DFT results

r2SCAN+rVV10 run on clean Ru(0001), band of the skeletal bend at N bonded to two C and two Ru (mixed with the skeletal bend at Ru bonded to N and 9 Ru; torsion of CH3 bonded to N; the lower in wavenumber of 2 such; one mode per cell) at the reacting site after the step Ta(NMe2)5 → Ta(NMe2)4* + NMe2*, cell area 1.0 nm² (remark: the product may have lower forms) finished: relative contribution of the named vibration to the band = 19 %
r2SCAN run on Ni2Si in Pnma, no. 62, chlorine interstitial defect, in equilibrium with HCl and H2 at 1 bar each, compound phases excluded (remark: not checked against measurements; the small cell strains the interstitial, raising its energy) finished: base-10 logarithm of the solid solubility of chlorine at 100 °C in atoms per matrix atom = -100.1, base-10 logarithm of the solid solubility of chlorine at 400 °C in atoms per matrix atom = -58.0, base-10 logarithm of the solid solubility of chlorine at 800 °C in atoms per matrix atom = -38.3
LAK on r2SCAN geometries run on indium zinc oxide (amorphous, 1 In per 1 Zn), In atom (bonded to 6 O at 2.17 to 2.45 Å), pristine, quenched model 5 (remark: such values missed their lab check, which had only other elements; a learned potential made the glass) finished: C_Q(¹¹⁵In) = -117 MHz
r2SCAN on HSE06 geometries run on quartz-type GeO2, complex of germanium-site aluminum and oxygen-site fluorine, charge -1, spin 1/2, about C1 symmetry, nucleus: O with 1 Ge at 1.71 Å and 1 Al at 1.74 Å, 3.23 Å from the atom with the most spin (remark: this charge is never the stable one; in a test radical the isotropic part was over 25% off the all-electron value) finished: isotropic hyperfine interaction with the oxygen-17 nucleus = -25.9 MHz, axial component of the ¹⁷O hyperfine tensor, (A∥ − A_iso)/2 = -1.12 MHz
RPBE//rev-vdW-DF2 run on dissociation of adsorbed Si3H8 into adsorbed SiH3SiH2SiH2 and H on the F-covered, Si-terminated Mo3Si(110) surface (14.8 F nm⁻²), surface cell area 1.35 nm² (remark: not checked against measurements; the surface itself rearranges; the layer rearranges into a lower form than its reference; it may split as it lands; the layer has a lower arrangement that the search missed; may include a further rebuilding of the surface) finished: ΔEr (each adsorbed species calculated separately) = 0.41 eV
PBEsol ΔSCF on r2SCAN+rVV10 geometries run on adsorbate-free In2O3(111) in the bixbyite structure, surface O atom (bonded to In, and to Cl of the adsorbate; 0.8 Å above the adsorbate-free surface's top heavy atom) beside reacted ClF3 (split into ClF2 (on In and O) and F (on In)), 0.56 nm⁻² coverage (remark: its lab check passed, but had no case like this; other products may be lower; less sure, as electrons probably drifted into a level that the hole pulls down) finished: O 1s BE (vs. E_vac of the adsorbate-free surface, one-point calibration to experiment) = 538.10 eV, ΔEB(O 1s) relative to the substrate line = 2.99 eV
LAK on r2SCAN geometries run on amorphous phase of In-Ga-Zn-O with 3:2:1 cation stoichiometry, O atom (bonded to 1 In, 1 Ga and 1 Zn at 1.85 to 2.16 Å), pristine, quenched model 5 (remark: such values missed their lab check; a learned potential made the glass) finished: ¹⁷O C_Q = 4.22 MHz
PBEsol on r2SCAN geometries run on an extra Be atom in porous organosilicate glass (SiCOH) with two methyl groups to three Si, charge +1, Fermi level at mid-gap, mean over cells' lowest sites (remark: not checked against measurements; the glass is a bond-switching model) finished: solution energy with bulk beryllium as the reference state = 2.00 eV, insertion energy relative to an isolated Be atom = -1.98 eV
B2GP-PLYP-D3(BJ)//ωB97X-D3(BJ) run on gaseous MnCp(CO)2(N2), name: dicarbonyl(cyclopentadienyl)(dinitrogen)manganese (remark: not checked against measurements; the double hybrid and the other functionals disagree) finished: first adiabatic ionization energy = 8.15 eV
r2SCAN+rVV10//rev-vdW-DF2 run on surface reaction Al(Me-amd)(C2H5)* ⟶ Al(C2H5)* + Me-amd* on an Al-terminated NiAl(100) slab, Me-amd: N,N'-dimethylacetamidinate (remark: this method puts whole depositions too far uphill) finished: ΔEr (each adsorbed species calculated separately) = -0.04 eV
r2SCAN run on indium gallium oxide (amorphous, 2 In per 1 Ga), Ga atom (bonded to 4 O; to 5 O without the defect; 2.64 Å from the defect) at interstitial H (charge -1; as H on metal; nearest metals Ga at 1.5 Å, In at 2.5 Å, Ga at 2.6 Å, Ga at 3.1 Å and In at 3.4 Å) (remark: not checked against measurements; a learned potential made the glass; usually not the lowest form at this charge; includes a lasting rearrangement of the glass; without the cell's charged background, about 0.2 eV higher per unit of positive charge; with the core hole its sign may differ) finished: Ga 1s binding energy shift without final-state effects, relative to the Ga average in the defect-free film = -0.01 eV, Ga 1s binding energy shift in the initial-state approximation, relative to the same atom without the defect = 0.15 eV
r2SCAN run on amorphous In-Zn oxide (In:Zn = 2:1), In atom (bonded to 4 O; 3.48 Å from the defect) at an O vacancy holding two H (charge +2; as one H on metal and a hydroxyl; the missing O was bonded to 4 In; nearest metals In at 1.9 Å, In at 2.4 Å, In at 2.5 Å, In at 2.9 Å and Zn at 3.5 Å) (remark: such values missed their lab check, which had only other elements; a learned potential made the glass) finished: C_Q(¹¹⁵In) = 364 MHz, EFG asymmetry parameter η = 0.12
ωB97M-V//r2SCAN+rVV10 run on sixfold-coordinated site on the α-AlF3 (01-12) surface, ligand transfer F* + Sn(acac)2 → acac* + SnF(acac), which hands acac to a top Al atom (originally bonded to 6 F), 1.92 nm² surface cell (remark: not checked against measurements; the product has a lower form) finished: reaction energy ΔE = E(separated products) − E(separated reactants) = -1.01 eV, E_des of the gaseous product = 2.77 eV
RPBE//r2SCAN+rVV10 run on chlorinated rutile TiO2(110), with 2.6 terminal Cl and 2.6 bridging Cl per nm², etch step *TiCl2 + HF(g) → *TiCl2-F + H (on 1 O), where F is shared with Ti (HF splitting its H-F bond), at a site where one Ti atom starts bonded to O at 1.83, O at 1.84, O at 1.96, O at 2.01, Cl at 2.47, Cl at 2.50 Å, 1.15 nm² cell (remark: not checked against measurements; includes the strain of a crowded layer; sensitive to the slab's thickness) finished: adsorption energy before reaction (negative if bound) = -0.24 eV
r2SCAN run on HfO2 in Pca21, N on O's site next to N on O's site, charge +4, at a 4-fold site of O, C1 symmetry, local vibrational mode: the only one, mainly a stretch of N-N finished: E_kin(atom)/E_kin(mode) for the other of the two N atoms in the defect = 0.51, mode kinetic energy fraction on one of the two defect N atoms = 0.49
r2SCAN+rVV10 run on α-cristobalite SiO2(101) with 4.9 single silanols per nm², reaction O-Sb(OEt)2* + H2O + H2O → O-Sb(OH)(OEt)* + EtOH + H2O (co-reactant's ligand exchange; following O-H* + Sb(OEt)3 → O-Sb(OEt)2* + EtOH; the grafted Sb is bonded to one O of the surface), 1.63 nm² cell (remark: not checked against measurements) finished: coadsorption energy of the two molecules prior to reaction (negative when bound) = -1.38 eV, net reaction energy including product desorption, from separated reactants to separated products = 0.25 eV, ΔE_rxn from the separated reactants to the separated products, at the most favourable site found = 0.10 eV, ΔE_rxn from the separated reactants to the adsorbed products, prior to desorption = -0.72 eV, E(both gaseous products desorbed) − E(both adsorbed) = 0.97 eV
rev-vdW-DF2 run on Al(N(CH3)2)(hfac) adsorbed on Al/Cu-terminated θ-CuAl2(101), hfac: hexafluoroacetylacetonate finished: adsorbate net charge from Bader charge analysis = -1.11 e, work function change upon adsorption at one adsorbate per 1.88 nm² = 0.12 eV, highest harmonic vibrational frequency of the adsorbate = 3094 1/cm
harmonic transition-state theory on rev-vdW-DF2 run on reaction Cu(Cp)* + O* → Cu(cyclo[CCHCHCHCH])* + OH* on Cu(111) (remark: this method missed its lab check on barriers; an adsorbate's ring lies on the surface, and has nearly left its metal) finished: log10 of the backward rate constant in site⁻¹ s⁻¹ at 300 °C and unit coverages = 6.1
r2SCAN run on RhSi in Pnma, interstitial P, P takes a site of Si and pushes that atom out, under 1 bar each of PH3 and H2, if no compound forms (remark: not checked against measurements; the lowest interstitial has a host atom off its site, which may take a high barrier to reach; in the undisturbed crystal it would dissolve less, bind to vacancies more strongly and perhaps move faster) finished: base-10 logarithm of the solid solubility of phosphorus at 100 °C in atoms per matrix atom = -32.2, base-10 logarithm of the solid solubility of phosphorus at 400 °C in atoms per matrix atom = -17.4, base-10 logarithm of the solid solubility of phosphorus at 800 °C in atoms per matrix atom = -10.4
r2SCAN+rVV10 run on bare TiN(100), reaction GaMe3 → GaMe2* + Me* (dissociative adsorption), 1.16 nm² cell (remark: its electronic state is in doubt) finished: zero-point energy correction to the adsorption energy before reaction = 0.02 eV, zero-point energy correction to the reaction energy from the separated reactants to the product = -0.03 eV
r2SCAN ΔSCF on r2SCAN+rVV10 geometries run on pristine β-Si3N4(0001), O atom (in OH; bonded to H, and to Si of the surface; donating an H bond to N; one of 2 alike) of reacted H2O2 (split into 2 × OH (on Si)), 0.67 nm⁻² coverage (remark: not checked against measurements; the surface is metastable, as it has a lower form; other products may be lower) finished: O 1s CLS vs. gaseous H2O2 (O site bonded to H and O) = -4.35 eV, initial-state effect on the oxygen 1s binding-energy shift with respect to O bound to H and O in gas-phase H2O2 = -1.80 eV, final-state (screening) part of the O 1s shift relative to O bonded to H and O in gaseous H2O2 = -2.55 eV
HSE06 run on cubic ZnSe, zinc-site gold, spin-polarized, total moment 1 μB at charge state 0 and 0 μB at charge state -1 (remark: such values missed their lab check) finished: reorganization energy in charge state 0, from the optimized geometry of charge state -1 = 0.20 eV, Huang–Rhys factor in charge state 0, starting from the geometry of charge state -1 = 16, effective vibrational energy ħΩ of the charge 0 state along the 0/-1 configuration coordinate = 10 meV, reorganization energy in charge state -1, from the optimized geometry of charge state 0 = 0.23 eV, Huang–Rhys factor in charge state -1, starting from the geometry of charge state 0 = 18, effective vibrational energy ħΩ of the charge -1 state along the 0/-1 configuration coordinate = 11 meV
rev-vdW-DF2 on r2SCAN+rVV10 geometries run on amorphous Zn2SiO4 network, reaction Si-O + NH3 → Si-NH2 + H-O of one molecule with one Si-O bond, single site picked for low TS energy, d(Si–O) = 1.63 Å, attacked Si coordination 4 O, leaving O coordination 1 Si + 2 Zn, angles to the bond at that O = 112°, 141° (remark: the same calculation in r2SCAN+rVV10 missed its lab check on reaction energies; a learned potential made the glass; other bonds change too; the search is unsure in glasses with a metal; the attacked bond doesn't fully break; includes a lasting rearrangement of the glass) finished: energy of reaction from the separated gas molecule and glass, negative when energetically favored = 0.42 eV
PBE0-D3(BJ)//ωB97X-D3(BJ) run on gas-phase dissociative electron attachment e⁻ + LaPhCl2 → LaCl2 + Ph⁻ (remark: not checked against measurements) finished: 0 K thermochemical threshold energy = 2.35 eV